{"formula": "silicon (Si)", "sg": "P4_2/ncm, no. 138", "lab value": "Si (diamond structure, Fd-3m): band gap = 1.1 eV (0 K)", "xc": "r2SCANh", "calculated bandgap [eV]": 1.41}
{"formula": "SrBrF5", "sg": "P-1, no. 2", "xc": "PBE0", "calculated bandgap [eV]": 6.26}